Q: What does LAK on r2SCAN geometries give for an O atom (bonded to 4 In; 3.43 Å from the defect) at an O vacancy (charge +2; the missing O was bonded to 2 In and 1 Zn; nearest metals Zn at 1.9 Å, In at 2.2 Å, In at 2.3 Å, In at 3.2 Å and In at 3.5 Å) in a-In–Ga–Zn–O with cation ratio In:Ga:Zn = 10:1:1 (remark: such values missed their lab check; a learned potential made the glass)?
A: The quadrupole coupling C_Q of ¹⁷O is 2.85 MHz.

Task: estimate the r2SCAN+rVV10 result for the band of the rock of SiH2 bonded to two Ge (one mode per cell) at the reacting site after the step SiH2(g) → SiH2* (at the two atoms of one dimer (bare Ge and bare Ge)) on clean Si(001)-2×1 (2.4 nm² cell) (remark: not checked against measurements; the product may have lower forms).
Answer: infrared intensity (per cell, field normal to the surface) 0.0 km/mol

Task: estimate the hybrid DFT (HSE06) result for V_Ga near the Al2O3/In0.5Ga0.5As(110) interface (depth 1.0 Å into In0.5Ga0.5As from interface 1 (top In0.5Ga0.5As(110)/Al2O3 interface), bonded to 3 As and 1 O) (remark: one site in one model; this method missed its lab check).
Answer: isotropic As-75 hyperfine coupling of the atom with the most spin (charge state 0) 59.6 MHz

Task: estimate the hybrid DFT (HSE06) result for Si_C–O_i in 4H-SiC (P63mc) (4H polytype, charge +1, spin 1/2, on the quasi-cubic site of C, about C1 symmetry, nucleus: O with 3 Si at 1.63 to 1.96 Å, part of the defect, 1.63 Å from the atom with the most spin) (remark: this charge is never the stable one).
Answer: isotropic ¹⁷O hyperfine coupling a -74.5 MHz, axial ¹⁷O hyperfine coupling b (A∥ = a + 2b) -12.1 MHz, quadrupole coupling eQVzz/h of ¹⁷O 5.46 MHz, field-gradient asymmetry η 0.67, net spin on the atom (in its Voronoi cell) 0.082 electrons and net s spin on the atom (in its PAW sphere) 0.008 electrons

Q: What does r2SCAN+rVV10//rev-vdW-DF2 give for Ti(N(CH3)2)4 adsorbed on Si-terminated C54-TiSi2(111) precovered with 7.7 CH3 per nm² (supercell area of 1.82 nm²) (remark: the same calculation in rev-vdW-DF2 missed its lab check on clean surfaces; the surface itself rearranges)?
A: The adsorption energy (negative if bound) is -0.62 eV.

Task: estimate the hybrid DFT (HSE06) result for Pt at the P site of monolayer black phosphorus (free-standing) (remark: depends on the cell's size; the same atoms are lower as another defect; a hybrid suits the metal reservoir poorly; not checked against measurements).
Answer: formation energy when neutral (from fcc Pt and black P) 0.64 eV and formation energy when neutral (with P from the monolayer itself and the rest from the elements) 0.65 eV

Q: What does r2SCAN on HSE06 geometries give for Ta_Hf–H_i in ferroelectric orthorhombic HfO2 (charge -1, spin 1/2, about C1 symmetry, nucleus: O with 1 Ta at 2.13 Å and 3 Hf at 2.19 to 2.25 Å, 2.13 Å from the atom with the most spin) (remark: the electron may be partly the host's own; in a test radical the isotropic part was over 25% off the all-electron value)?
A: The isotropic ¹⁷O hyperfine coupling a is -3.20 MHz and the axial ¹⁷O hyperfine coupling b (A∥ = a + 2b) is -4.10 MHz.

Task: estimate the ωB97M-V//ωB97X-D3(BJ) result for the gas-phase dissociation MgCp(iPr)⁻ → MgCp + iPr⁻ (remark: not checked against measurements; the ion is at best metastable).
Answer: dissociation energy at 0 K 2.48 eV

Q: What does r2SCAN+rVV10 give for one Kr atom in La2Si2O7 glass (saddle-point configuration at one amorphous cell's bottleneck, nearest atom 1.67 Å from the bottleneck center in the gas-free matrix, minimum penetrant–matrix distance Kr–O 2.85 Å) (remark: a learned potential made the glass; bonds of the glass change; a lower path may be missing; the top is approximate, as no saddle converged)?
A: The Bader charge of Kr is 0.02 e, the largest displacement of an atom of the glass is 1.62 Å and the strain energy of the glass is 2.32 eV.

Task: estimate the r2SCAN+rVV10//rev-vdW-DF2 result for the reaction NbBr5* → NbBr4* + Br* on Si-terminated NbSi2(10-12) precovered with 3.3 N(CH3)2 per nm² (1.53 nm² cell) (remark: the same calculation in rev-vdW-DF2 missed its lab check on clean surfaces' barriers; the saddle has no imaginary mode on a rigid slab; the search may have missed a lower arrangement of the layer).
Answer: energy of the transition state relative to the gas-phase reactant -2.60 eV and energy of the transition state less that on the clean surface, both relative to the gas 0.26 eV

Q: What does HSE06 on r2SCAN geometries give for an excess Zn atom in BPSG with B:P:Si = 3:2:14 (charge state +1, EF at midgap, averaged over the lowest-energy site of each cell) (remark: not checked against measurements; the glass is a bond-switching model)?
A: The solution energy (against a free Zn atom) is -0.10 eV.

Task: estimate the r2SCAN+rVV10 result for a free-standing (211) film of 5 cation layers cut from antipolar orthorhombic (Pbca) Hf0.5Zr0.5O2 (indexed on a 10.0 × 5.2 × 5.1 Å cell, Hf and Zr in alternate planes, with 4 × (O replaced by NH) on each face per 90 Å² cell) (remark: not checked against measurements; sensitive to the arrangement of H).
Answer: mean bond length in cation layer 1 (counted from the face with the higher vacuum level) 2.139 Å, mean bond length in cation layer 2 (counted from the face with the higher vacuum level) 2.141 Å, mean bond length in cation layer 3 (counted from the face with the higher vacuum level) 2.141 Å, mean bond length in cation layer 4 (counted from the face with the higher vacuum level) 2.141 Å and mean bond length in cation layer 5 (counted from the face with the higher vacuum level) 2.138 Å

Q: What does RPBE on rescaled r2SCAN geometries give for a free-standing 0.83 nm thick (110) film of OsSi (Pm-3m) (4 atomic layers, 300 K, current along [1-10]) (remark: not checked against measurements)?
A: The ballistic conductance per width (Fermi level shifted by -0.2 eV) is 6.78 G₀/nm, the ballistic conductance per width (Fermi level shifted by -0.1 eV) is 6.74 G₀/nm, the ballistic conductance per width (Fermi level shifted by +0.1 eV) is 5.84 G₀/nm and the ballistic conductance per width (Fermi level shifted by +0.2 eV) is 5.15 G₀/nm.

Task: estimate the HSE06 ΔSCF result for an O atom (bonded to 1 Ga at 1.85 Å, 2 Zn at 1.91 to 2.08 Å and 1 In at 2.40 Å; 2.4 Å from the defect's centre; 3.5 Å into the amorphous InGaZn4O7 from the interface) at an O vacancy (charge +2; 2.7 Å into the amorphous InGaZn4O7 from the interface) in a stack of amorphous HfO2 on amorphous InGaZn4O7 (remark: atoms' shifts narrowly missed their lab check; one small model of the interface; includes a wider rearrangement of the stack).
Answer: core-level O 1s binding-energy shift (relative to the mean line inside the amorphous InGaZn4O7 without the defect) 0.74 eV

Task: estimate the ωB97X-D3(BJ) result for the gas-phase silylation Sc(Me-amd)Cp2 + Si2H6 → Sc(SiH3)Cp2 + SiH3N(C(CH3)(NCH3))(CH3) (Me-amd: N,N'-dimethylacetamidinate).
Answer: Sc-N distance (reacting bond in the first reactant) 2.18 Å, Sc-N Mayer bond order (reacting bond in the first reactant) 1.16, Hirshfeld charge on the Sc in the first reactant 0.42 e, Si-Si distance (reacting bond in the second reactant) 2.33 Å, Si-Si Mayer bond order (reacting bond in the second reactant) 0.95 and Hirshfeld charge on the Si at the reaction site in the second reactant 0.2 e

Task: estimate the DFT (r2SCAN) result for MgZnO2 (Pmc21) with Nb on 12.5% of the Zn sites (2.6×10²¹ cm⁻³) (ordered alloy, periodic array of neutral dopants, at the undoped r2SCAN lattice, a competing form, site symmetry m) (remark: not checked against measurements).
Answer: energy relative to the preferred form with site symmetry m 0.24 eV, mean nearest-neighbor distance of Nb 2.063 Å, shortest nearest-neighbor distance of Nb 2.020 Å, longest nearest-neighbor distance of Nb 2.175 Å, displacement of Nb from the lattice site 0.34 Å and magnetic moment per dopant 2.06 μB

Q: What does PBEsol on r2SCAN+rVV10 geometries give for Pb-substituted perovskite CaTiO3 (1 Pb on Ca sites per 8 formula units) (unstressed, Pm symmetry, axes ordered a ≤ b ≤ c (pseudocubic)) (remark: not checked against measurements)?
A: The mean Born effective charge of Ca along a is 2.46 e, the mean Born effective charge of Ca along b is 2.47 e, the mean Born effective charge of Ca along c is 2.53 e, the mean Born effective charge of Pb along a is 3.43 e, the mean Born effective charge of Pb along b is 3.82 e and the mean Born effective charge of Pb along c is 3.09 e.

Task: estimate the HSE06 on r2SCAN geometries result for rutile GeO2 (P42/mnm) doped with Mo on 6.25% of the Ge sites (2.2×10²¹ cm⁻³) (periodic charge-neutral doping, pristine r2SCAN lattice constants, SOC not included) (remark: not checked against measurements).
Answer: dopant scattering potential for electrons (rms matrix element times cell volume, between states 0.90 Å⁻¹ apart and 1.89 eV from the band edge) 45 eV Å³

Q: What does RPBE ΔSCF on r2SCAN+rVV10 geometries give for a surface Rh atom (bonded to 9 Rh, and to Cu of the adsorbate; level with the adsorbate-free surface's top heavy atom; one of 3 alike) beside the adsorbed product of the step Cu(acac)2 → Cu(acac)* + acac* on adsorbate-free Rh (111) facet (at a coverage of 1.01/nm²) (remark: its lab check passed, but had no case like this; the product may have lower forms)?
A: The core-level Rh 3d5/2 binding energy (from the Fermi level, calibrated to one measured line) is 306.88 eV and the core-level Rh 3d5/2 binding-energy shift (relative to the substrate's own line) is -0.34 eV.

Q: What does DFT (r2SCAN) give for antipolar orthorhombic (Pbca) HfO2 with La on 6.25% of the cation sites and Nb on 6.25% of the cation sites (clamped to the polar phase's (001) plane at -2% biaxial strain, in its own lowest orientation, one quasi-random Hf28La2Nb2O64 cell) (remark: not checked against measurements)?
A: The energy relative to the polar Pca21 film is -39.5 meV per formula unit.

Q: What does r2SCAN+rVV10 give for an MFM capacitor at 0 V (ferroelectric: Pca21 Hf0.5Zr0.5O2 (001), both electrodes: Si-terminated CoSi2 (001)) (8 cation planes thick, ordered alloy, fluorite-type CoSi2 strained to fit the film, abrupt single-domain model, polarization counted from cubic fluorite, with 1/2 O added and 1/2 H added for each outermost cation at its top interface, polarized toward the top interface, planes counted from the interface that the polarization points away from) (remark: not checked against measurements; the electrode is strained by up to 5.1%; an electrode reconstructed)?
A: The out-of-plane polar cation-anion offset in cation plane 2 is 0.24 Å, the out-of-plane polar cation-anion offset in cation plane 3 is 0.25 Å, the out-of-plane polar cation-anion offset in cation plane 4 is 0.25 Å, the out-of-plane polar cation-anion offset in cation plane 5 is 0.25 Å, the out-of-plane polar cation-anion offset in cation plane 6 is 0.24 Å and the out-of-plane polar cation-anion offset in cation plane 7 is 0.25 Å.

Task: estimate the r2SCAN on r2SCAN+rVV10 geometries result for a Ga atom (bonded to 2 C, and to O of the surface) of intact adsorbed GaMe3 on bare amorphous Al2O3 substrate (at a coverage of 0.90/nm²) (remark: one small patch, and a learned potential made the glass; partly dissociated, with a bond stretched by over 18%; at best metastable, as a reacted form is lower).
Answer: Bader charge of Ga (ground state) 1.40 e, Bader charge of Ga (with the core hole, counting its charge) 1.68 e and adsorbate's gain of Bader electrons with the core hole (which overstates the charge transfer) 0.16

Task: estimate the HSE06 ΔSCF on r2SCAN+rVV10 geometries result for a Cl atom (bonded to Si, and to Ge of the surface) of intact adsorbed Si2Cl6 on bare Ge(100), with buckled dimers (p(2×2)) (coverage 0.78 per nm²) (remark: not checked against measurements; at best metastable, as a reacted form is lower).
Answer: core-level Cl 2p3/2 binding-energy shift (relative to Cl bonded to Si in gaseous Si2Cl6) -2.07 eV

Task: estimate the hybrid DFT (HSE06) result for S on O's site next to S on O's site in α-quartz SiO2 (P3221) (in its lowest form at each charge) (remark: the supercell may bias an open shell's anisotropy; its two charges lie on unlike sites or axes; not checked against measurements).
Answer: transition level above the valence band top at a hydrostatic volume change of -1.5% (+1/0) 2.233 eV, transition level above the valence band top at a hydrostatic volume change of +1.5% (+1/0) 2.160 eV, transition level above the valence band top at -2% biaxial strain in the (001) plane (+1/0) 2.265 eV, transition level above the valence band top at +2% biaxial strain in the (001) plane (+1/0) 2.089 eV, transition level above the valence band top at -1% strain under uniaxial stress along [100] in the most favourable orientation (+1/0) 2.187 eV and transition level above the valence band top at +1% strain under uniaxial stress along [100] in the most favourable orientation (+1/0) 2.150 eV